Calculated properties

According to HSE06, an H interstitial near the Si3N4/GaN(1-100) interface (in GaN, 2.2 Å from interface 2, +1 charge state attached to 1 N, -1 charge state attached to 3 Ga) (remark: one site in one model; its rebonding leaves an atom further out short of a bond; the defect moves or rebonds away from this site; the H stays a proton, with its electrons on the stack's own atoms; this method missed its lab check) has a U_eff (q = 0) of -0.47 eV.

According to r²SCAN, Hf on Al's site next to a vacancy of Al in wurtzite AlN (P63mc) (charge -2) (remark: such values missed their lab check, which had only other elements) has an initial-state Al 2p core-level binding-energy shift relative to the perfect crystal, averaged over 2 atoms 2.7 Å from the defect center of -1.03 eV, an initial-state ΔE_B(Al 2p) w.r.t. perfect crystal (avg. of 2 atoms at r = 3.4 Å from defect center, lower-valued of 2 site types at this r) of -1.35 eV, an initial-state Al 2p core-level shift (CLS, binding-energy scale) from pristine bulk for one atom in the shell 3.4 Å from the defect center, higher in value of the shell's 2 site classes of -0.59 eV, an initial-state Al 2p core-level binding-energy shift relative to the perfect crystal, averaged over 2 atoms 4.0 Å from the defect center of -1.38 eV and an initial-state Al 2p core-level binding-energy shift relative to the perfect crystal, averaged over 2 atoms 4.2 Å from the defect center of -1.33 eV.

According to transition-state theory on r2SCAN+rVV10, the reaction Si-O + CH3OH → Si-OCH3 + H-O of one molecule with one Si-O bond in borophosphosilicate glass with a 3:2:14 molar ratio of boron to phosphorus to silicon (model composition Si28B6P4O75) (at a typical Si–O–Si linkage of 143°, breaking bond 1.62 Å, target Si bonded to 4 O, leaving O to 2 Si) (remark: not checked against measurements; the glass is a bond-switching model; no tunnelling or back reaction) has a log10 of the pre-exponential factor in s⁻¹ at 900 °C, including the zero-point contribution of 12.7.

At the r2SCAN ΔSCF on r2SCAN+rVV10 geometries level, a C atom (in a molecule with no bond to the surface; bonded to 3 H and O) of intact adsorbed MeOH on non-crystalline Si3N4 functionalized with NH2 at 4.3 groups/nm² and NH at 4.3 groups/nm² (coverage 0.86 × 10¹⁴ cm⁻²) (remark: not checked against measurements; one small patch, and a learned potential made the glass; the surface is metastable, as it has a lower form) shows a shift in carbon 1s binding energy from that of C bonded to 3 H and O in methanol vapor of -1.88 eV, an initial-state part of the C 1s shift (relative to C bonded to 3 H and O in gaseous MeOH) of -0.48 eV and a final-state (screening) part of the C 1s shift (relative to C bonded to 3 H and O in gaseous MeOH) of -1.40 eV.

At the r2SCAN with a full core hole level, an O atom (neighbours Zn at 1.90 Å (which has 4 O), Zn at 1.91 Å (4 O), Zn at 1.96 Å (4 O), In at 2.17 Å (6 O)) in a-In-Zn-O (cation ratio In:Zn = 1:3) (quenched sample no. 5, free of defects, convolved with a 1 eV broadening function, energies calibrated on the observed peak of ZnO) (remark: such values missed their lab check; a learned potential made the glass) shows an onset energy of the oxygen K-edge NEXAFS spectrum at the 0.25 Mb level of 532.69 eV, an intensity-weighted mean energy of the O K-edge absorption (528–548 eV) of 538.93 eV, an oxygen K-edge absorption peak energy (1st of 2 peaks) of 534.8 eV and a photon energy of O K-edge absorption peak 2 of 2 of 538.0 eV.

At the LAK on r2SCAN geometries level, a Zn atom (bonded to 3 O; to 4 O without the defect; 2.57 Å from the defect) at an O vacancy (charge 0; the missing O was bonded to 2 Ga and 2 Zn; nearest metals Ga at 1.6 Å, Ga at 1.8 Å, Zn at 2.5 Å, Zn at 2.6 Å and Zn at 2.8 Å) in a-Ga-Zn-O (cation ratio Ga:Zn = 2:1) (remark: such values missed their lab check; a learned potential made the glass) shows a ⁶⁷Zn C_Q of 55.6 MHz.

According to TASK on r2SCAN geometries, substitutionally Cl-doped w-CdS (P6₃mc), Cl_S at 2.78% site fraction of the S sublattice, 5.5×10²⁰ cm⁻³ (neutral dopants in a periodic supercell, lattice constants fixed at the undoped r2SCAN+rVV10 values, without SOC) (remark: the same calculation in HSE06 missed its lab check) has a calculated doping-induced change in the separation of the host-like conduction and valence band edges of -0.061 eV.

At the r²SCAN level, grain boundary diffusion of N along the Σ5 (210)[001] symmetric tilt grain boundary in fcc Ag (remark: this method missed its lab check) shows a segregation energy relative to the most stable site in bulk Ag (negative = favourable) of -0.42 eV.

At the r2SCAN+rVV10 level, a gain peak (mostly the C-H stretch of CH3 bonded to two Rh; the lower in wavenumber of 2 such) in the infrared difference spectrum (after less before, reacting groups only, field normal to the surface, 20 cm-1 line width) of the step AlMe3 → AlMe2* + Me* on bare Rh(111) surface (cell covering 1.0 square nanometres) (remark: such values missed their lab check in r2SCAN+rVV10; the product may have lower forms) shows a harmonic wavenumber of 2281 cm⁻¹.

According to RPBE//rev-vdW-DF2, Ir(C2H4)2(acac) adsorbed on Ir(111) precovered with 2.5 acac per nm² (1.61 nm² cell, acac: acetylacetonate) (remark: the same calculation in rev-vdW-DF2 missed its lab check on clean surfaces; it may split as it lands; it binds differently on the clean surface) has a ΔE_ads relative to the clean surface (positive = weaker adsorption) of 0.20 eV.

At the PBEsol on HSE06 geometries level, a Mn-for-B substitution (MnB) in boron nitride (BN) (F-43m) (charge +1, spin 1/2, about D2d symmetry, nucleus: N with 3 B at 1.55 to 1.57 Å and 1 Mn at 1.75 Å, 1.75 Å from the atom with the most spin, mean of 4 alike) (remark: not a gapped ground state in this method) shows an a_iso(¹⁴N) of -2.98 MHz, a nitrogen-14 anisotropic hyperfine parameter (A∥ − a)/2 of -1.08 MHz and a spin density integrated over the atom's Voronoi cell of 0.000 electrons.

According to r2SCAN on HSE06 geometries, an Ir-for-Ga substitution (IrGa) in zinc-blende gallium(III) arsenide (F-43m) (charge +1, spin 1/2, about C3v symmetry, nucleus: Ga with 4 As at 2.45 to 2.46 Å, 8.07 Å from the atom with the most spin, mean of 3 alike) (remark: sensitive to the k-mesh) has a spin density integrated over the atom's Voronoi cell of 0.005 electrons.